First-principles data

ScCu2Si(001) slab (Cmcm), 9.5 Å thick film by r2SCAN+D3(BJ)-ATM → electronic DOS in a window of about ±0.2 eV centered on the Fermi energy 0.250 states/eV per atom
beta′-Mg9Si5, substitutional Zn on the Mg site (ZnMg) (4-fold site), sublattice concentration 1/18 by HSE06 hybrid DFT → electronic DOS in a window of about ±0.4 eV centered on the Fermi energy 0.046 states/eV per atom